DFT results

amorphous SiO2 surface carrying 4.1 × 10¹⁴ OH/cm², band of the wag of CH2 bonded to C and N (mixed with the umbrella of CH3 bonded to C; 2 modes per cell) at the reacting site after the step O-H* + SiMe3(NEt2) → O-SiMe2(NEt2)* + CH4, supercell cross-section 1.5 nm² | DFT-PBEsol (remark: not checked against measurements; one small patch, and a learned potential made the glass; the product may have lower forms) | integrated IR absorption intensity per cell, polarised along the surface normal 9.1 km/mol